HSE gives C on O's site next to Mg on Hf's site in monoclinic HfO2 [P21/c] (charge -1, spin 1/2, on the O site with 3 Hf at a mean 2.08 Å, about C1 symmetry, nucleus: O with 1 C at 1.39 Å, 1 Mg at 2.12 Å and 2 Hf at 2.22 to 2.72 Å, 1.39 Å from the atom with the most spin) (remark: this charge is never the stable one) an isotropic ¹⁷O hyperfine coupling a of -14.6 MHz, an axial ¹⁷O hyperfine coupling b (A∥ = a + 2b) of -18.2 MHz, a quadrupole coupling eQVzz/h of ¹⁷O of -8.39 MHz, a field-gradient asymmetry η of 0.61, a net spin on the atom (in its Voronoi cell) of 0.110 electrons and a net s spin on the atom (in its PAW sphere) of 0.002 electrons.
RPBE on rescaled r2SCAN geometries predicts that a freestanding [110]-oriented nanowire, 0.46 nm in diameter, of cubic Nb3Al [Pm-3n] (Al2Nb5 per period, 7 atoms in total) (remark: this method missed its lab check on elements' work functions) has a work function of 3.70 eV.